{"formula": "ZnTe (F-43m) with As replacing 3.12% of the Te atoms (5.6×10²⁰ cm⁻³)", "case": "periodic array of neutral dopants, at the undoped r2SCAN+rVV10 lattice, no spin-orbit coupling", "xc": "LAK on r²SCAN geometries", "remark": "the same calculation in HSE06 missed its lab check", "calculated change in the band gap (undoped host with as many holes in jellium) [eV]": 0.003, "rise of the absorption edge (undoped host with as many holes in jellium) [eV]": 0.293, "optical effective mass (undoped host with as many holes in jellium) [m_e]": 0.530, "unscreened plasma energy (undoped host with as many holes in jellium) [eV]": 1.20}
{"formula": "F-43m phase of AlAs with S-for-As substitution at 6.25% of the As positions (doping level 1.4×10²¹ cm⁻³)", "case": "periodic array of neutral dopants, at the undoped r2SCAN lattice, no spin-orbit coupling", "xc": "r2SCAN", "remark": "the same calculation in HSE06 missed its lab check", "calculated change in the band gap (undoped host with as many electrons in jellium) [eV]": -0.020, "optical effective mass (undoped host with as many electrons in jellium) [m_e]": 0.438, "unscreened plasma energy (undoped host with as many electrons in jellium) [eV]": 2.07}
{"formula": "Zn2SnO4 (P4122) with In on 12.5% of the Zn sites (3.1×10²¹ cm⁻³)", "case": "periodic array of neutral dopants, site beside 4 O, at the undoped r2SCAN lattice, site symmetry 2, no spin-orbit coupling", "xc": "HSE06 on r²SCAN geometries", "remark": "this method missed its lab check; another form is close in energy, and other methods may prefer it", "calculated change in the band gap (undoped host with as many electrons in jellium) [eV]": -0.291, "rise of the absorption edge (undoped host with as many electrons in jellium) [eV]": 1.766, "optical effective mass (undoped host with as many electrons in jellium) [m_e]": 0.539, "unscreened plasma energy (undoped host with as many electrons in jellium) [eV]": 2.81}
{"formula": "R3m InGaZnO4 with 11.1% of the Zn atoms replaced by As (1.4×10²¹ cm⁻³)", "case": "crystal with Ga and Zn in separate layers, periodic array of neutral dopants, at the undoped r2SCAN lattice, site symmetry 1, no spin-orbit coupling", "xc": "HSE06 on r²SCAN geometries", "remark": "this method missed its lab check; another form is close in energy, and other methods may prefer it", "calculated change in the band gap (undoped host with as many electrons in jellium) [eV]": -0.130, "rise of the absorption edge (undoped host with as many electrons in jellium) [eV]": 1.257, "optical effective mass (undoped host with as many electrons in jellium) [m_e]": 0.443, "unscreened plasma energy (undoped host with as many electrons in jellium) [eV]": 2.06}
{"formula": "InGaZnO4 (R3m) with Ti on 25% of the Zn sites (3.1×10²¹ cm⁻³)", "case": "crystal with Ga and Zn in separate layers, periodic array of neutral dopants, at the undoped r2SCAN lattice, site symmetry m, no spin-orbit coupling", "xc": "HSE06 on r²SCAN geometries", "remark": "this method missed its lab check; another form is close in energy, and other methods may prefer it", "calculated change in the band gap (undoped host with as many electrons in jellium) [eV]": -0.244, "rise of the absorption edge (undoped host with as many electrons in jellium) [eV]": 1.878, "optical effective mass (undoped host with as many electrons in jellium) [m_e]": 0.610, "unscreened plasma energy (undoped host with as many electrons in jellium) [eV]": 2.63}
{"formula": "Ia-3 In2O3 with 9.5×10²⁰ Br atoms/cm³ occupying 2.08% of the O positions", "case": "periodic array of neutral dopants, at the undoped r2SCAN lattice, no spin-orbit coupling", "xc": "LAK on r²SCAN geometries", "remark": "the same calculation in HSE06 missed its lab check", "calculated change in the band gap (undoped host with as many electrons in jellium) [eV]": -0.006, "rise of the absorption edge (undoped host with as many electrons in jellium) [eV]": 1.180, "optical effective mass (undoped host with as many electrons in jellium) [m_e]": 0.392, "unscreened plasma energy (undoped host with as many electrons in jellium) [eV]": 1.83}
{"formula": "GaP (F-43m) with Si on 1.56% of the Ga sites (3.9×10²⁰ cm⁻³)", "case": "periodic array of neutral dopants, at the undoped r2SCAN lattice, no spin-orbit coupling", "xc": "LAK on r²SCAN geometries", "remark": "the same calculation in HSE06 missed its lab check", "calculated change in the band gap (undoped host with as many electrons in jellium) [eV]": 0.001}
{"formula": "InSb (F-43m) with Sn on 6.25% of the In sites (9.0×10²⁰ cm⁻³)", "case": "periodic array of neutral dopants, at the undoped r2SCAN+rVV10 lattice, no spin-orbit coupling", "xc": "TASK on r²SCAN geometries", "remark": "the same calculation in HSE06 missed its lab check", "calculated change in the band gap (undoped host with as many electrons in jellium) [eV]": -0.018}
{"formula": "BP (F-43m) with Si on 6.25% of the B sites (2.7×10²¹ cm⁻³)", "case": "periodic array of neutral dopants, at the undoped r2SCAN lattice, no spin-orbit coupling", "xc": "TASK on r²SCAN geometries", "remark": "the same calculation in HSE06 missed its lab check", "calculated change in the band gap (undoped host with as many electrons in jellium) [eV]": -0.038, "optical effective mass (undoped host with as many electrons in jellium) [m_e]": 0.416, "unscreened plasma energy (undoped host with as many electrons in jellium) [eV]": 2.98}
{"formula": "iodine-doped SnO2 (space group P42/mnm) with 2.08% of the oxygen substituted (1.1×10²¹ dopant atoms/cm³)", "case": "periodic array of neutral dopants, at the undoped r2SCAN lattice, site symmetry m, no spin-orbit coupling", "xc": "TASK on r²SCAN geometries", "remark": "the same calculation in HSE06 missed its lab check; another form is close in energy, and other methods may prefer it", "calculated change in the band gap (undoped host with as many electrons in jellium) [eV]": -0.021, "rise of the absorption edge (undoped host with as many electrons in jellium) [eV]": 1.390, "optical effective mass (undoped host with as many electrons in jellium) [m_e]": 0.412, "unscreened plasma energy (undoped host with as many electrons in jellium) [eV]": 1.96}
{"formula": "GaAlAs2 (P-4m2) with Be on 3.12% of the Ga sites (3.4×10²⁰ cm⁻³)", "case": "ordered alloy, periodic array of neutral dopants, at the undoped r2SCAN lattice, no spin-orbit coupling", "xc": "LAK on r²SCAN geometries", "remark": "the same calculation in HSE06 missed its lab check", "calculated change in the band gap (undoped host with as many holes in jellium) [eV]": 0.004, "rise of the absorption edge (undoped host with as many holes in jellium) [eV]": 0.156, "optical effective mass (undoped host with as many holes in jellium) [m_e]": 0.484, "unscreened plasma energy (undoped host with as many holes in jellium) [eV]": 0.988}
{"formula": "F-substituted Zn2SnO4 (P4122) (1.56% O-site substitution, [F] = 7.7×10²⁰ cm⁻³)", "case": "periodic array of neutral dopants, site beside 3 Zn and 1 Sn, at the undoped r2SCAN lattice, site symmetry 1, no spin-orbit coupling", "xc": "TASK on r²SCAN geometries", "remark": "the same calculation in HSE06 missed its lab check; another form is close in energy, and other methods may prefer it", "calculated change in the band gap (undoped host with as many electrons in jellium) [eV]": -0.028, "rise of the absorption edge (undoped host with as many electrons in jellium) [eV]": 0.858, "optical effective mass (undoped host with as many electrons in jellium) [m_e]": 0.414, "unscreened plasma energy (undoped host with as many electrons in jellium) [eV]": 1.60}